{"formula": "NbRhPtCu", "sg": "I4̄m2", "xc": "r²SCAN", "lattice constant a [Å]": 3.934, "lattice constant c [Å]": 7.480}
{"formula": "Mg2NiO4", "sg": "Imma", "case": "Pt substituting for Ni, 1 in 4", "xc": "r²SCAN", "lattice constant a [Å]": 5.871, "lattice constant b [Å]": 5.841, "lattice constant c [Å]": 8.395, "mean distance from the doped site to its 6 nearest neighbours [Å]": 2.023, "change in volume per atom [%]": 2.568}
{"formula": "La₃ZnN", "sg": "R3̄c", "xc": "r²SCAN", "lattice constant a [Å]": 7.129, "lattice constant c [Å]": 17.62}
{"formula": "Mg₂NiAg", "sg": "Fm3̄m", "xc": "r²SCAN", "lattice constant a [Å]": 6.330, "density [g/cm³]": 5.635, "mean distance to the nearest neighbour [Å]": 2.741, "shortest distance between two atoms [Å]": 2.741}
{"formula": "zincblende BeS", "sg": "F4̄3m", "case": "Rh_Be, 1 in 27", "xc": "r²SCAN", "lattice constant a [Å]": 4.894, "mean distance from the doped site to its 4 nearest neighbours [Å]": 2.311, "change in volume per atom [%]": 1.580}
{"formula": "FeIr₃", "sg": "P4/mmm", "case": "Sb_Ir (site 2 of 2), 1 in 24", "xc": "GGA-PBEsol", "lattice constant a [Å]": 3.795, "lattice constant c [Å]": 3.765, "mean distance from the doped site to its 12 nearest neighbours [Å]": 2.735, "change in volume per atom [%]": 1.402}
{"formula": "RbTlClBr", "sg": "P4/mmm", "xc": "r²SCAN", "lattice constant a [Å]": 4.736, "lattice constant c [Å]": 6.614}
{"formula": "Heusler TiCo₂Al", "xc": "GGA-PBEsol", "lattice constant a [Å]": 5.758, "density [g/cm³]": 6.705, "mean distance to the nearest neighbour [Å]": 2.493, "mean distance from Ti to its 8 nearest neighbours [Å]": 2.493, "lab value": "a = 5.847 Å (L2_1 (Heusler))"}